Sr2MnTeO6 in I4/m, (101) surface, ending in half a plane of Mn over O, from the bulk band edges by HSE06 -> electron affinity χ 1.39 eV
Ca2CrSbO6 in P21/c, (10-1) surface, ending in 2 O over O, from the bulk band edges by r²SCAN+U -> electron affinity χ 3.25 eV
Sr3NiNb2O9 in #164, (01-12) facet, terminated by a half-occupied layer of O over SrNbO, from the bulk band edges by HSE06 -> electron affinity χ 2.17 eV
ordered Mg0.2Hg0.8Te in #119, (100) facet, terminated by MgHg4Te5 over MgHg4Te5, from the bulk band edges by r²SCAN+rVV10 -> electron affinity χ 5.09 eV
MgHg3Te4 in P-43m, (110) surface, ending in MgHgTe2 over Hg2Te2, from the bulk band edges by r²SCAN+rVV10 -> electron affinity χ 4.88 eV
beta-Sr2SiO4 in #14, (001) facet, terminated by Sr over O, from the bulk band edges by HSE06 -> electron affinity χ -1.13 eV
Ba6PtRu2O12Cl2 in #164, (0001) facet, terminated by Cl over Ba, from the bulk band edges by r2SCAN -> electron affinity χ 3.08 eV
BaZrO3 in #74, (010) facet, terminated by ZrO2 over BaO, from the bulk band edges by r2SCAN -> electron affinity χ 1.96 eV
C14H14Cl2N4Pb in #13, (100) facet, terminated by a half-occupied layer of Cl over a half-occupied layer of Pb, H, a half-occupied layer of Cl and C, from the bulk band edges by HSE06 -> electron affinity χ 3.84 eV
Mg3N2 in #167, (10-11) facet, terminated by a half-occupied layer of Mg over N, Mg and Mg, from the bulk band edges by r2SCAN -> electron affinity χ 2.81 eV
ZrGe2O6 in #15, (100) facet, terminated by O over Ge, O and O, from the bulk band edges by r2SCAN -> electron affinity χ 3.76 eV
ZnBeTe2 in #31, (010) facet, terminated by BeTe over BeTe, from the bulk band edges by HSE06 -> electron affinity χ 2.96 eV
γ-LiIO3, (110) facet, terminated by O over I and O, from the bulk band edges by HSE06 -> electron affinity χ 1.42 eV
BiAlS3 in P21/c, (001) surface, ending in Bi over S and S, from the bulk band edges by r²SCAN+rVV10 -> electron affinity χ 2.74 eV
Mg2C3 in #12, (001) facet, terminated by Mg over C, from the bulk band edges by r2SCAN -> electron affinity χ 1.10 eV
ordered CdTe0.75S0.25 in #25, (001) facet, terminated by a half-occupied layer of Cd over 2 Te, from the bulk band edges by r²SCAN+rVV10 -> electron affinity χ 4.28 eV
sulvanite-type Cu3VTe4 in #215, (111) facet, terminated by V over 4 Te, from the bulk band edges by HSE06 -> electron affinity χ 3.18 eV
Ca3CoIrO6 in R-3c, (11-20) surface, ending in 2 Ca over 2 O, from the bulk band edges by HSE06 -> electron affinity χ 2.24 eV
Al2GeTe in #122, (101) facet, terminated by a half-occupied layer of Al over Te, from the bulk band edges by HSE06 -> electron affinity χ 3.45 eV
VCoSi in Pnma, (101) surface, ending in VSi over V, from the bulk band edges by r2SCAN -> electron affinity χ 4.18 eV
Gd3CuSiS7 in #173, (11-20) facet, terminated by Gd over GdS, from the bulk band edges by r2SCAN -> electron affinity χ 2.57 eV
CsN3O4 in #29, (110) facet, terminated by NO over O, a half-occupied layer of N4O2 and Cs, from the bulk band edges by HSE06 -> electron affinity χ 3.71 eV
rutile MgF2, (101) facet, terminated by F over Mg, from the bulk band edges by HSE06 -> electron affinity χ 1.05 eV
Li2CuO2 in Immm, (011) surface, ending in Li over O, from the bulk band edges by r2SCAN -> electron affinity χ 2.01 eV
SeS in #1, (001) facet, terminated by a half-occupied layer of Se over S, S, Se and Se, from the bulk band edges by r²SCAN+rVV10 -> electron affinity χ 3.73 eV
calcite-type AlBO3 in #167, (10-14) facet, terminated by O over AlBO, from the bulk band edges by HSE06 -> electron affinity χ 1.25 eV
K2Pb(OH)6 in R-3, (11-20) surface, ending in half a plane of H over O, half a plane of H and O, from the bulk band edges by HSE06 -> electron affinity χ 3.69 eV
V3MoO6 in #146, (01-12) facet, terminated by 2 O over VMo, from the bulk band edges by r²SCAN+U -> electron affinity χ 3.44 eV
Cu2CdSnTe3S in #8, (11-1) facet, terminated by Cu over Te, from the bulk band edges by r²SCAN+rVV10 -> electron affinity χ 4.97 eV
SbSe2 in #12, (111) facet, terminated by Se over Se and Sb, from the bulk band edges by HSE06 -> electron affinity χ 4.35 eV
Cu3VSeS3 in #160, (02-21) facet, terminated by V over 2 S, from the bulk band edges by r2SCAN -> electron affinity χ 3.28 eV
ordered Hf0.875Zr0.125O2 in #2, (001) facet, terminated by 2 O over 2 Hf, 2 O, 2 O, 2 Hf, 2 O, 2 O and HfZr, from the bulk band edges by r2SCAN -> electron affinity χ 2.42 eV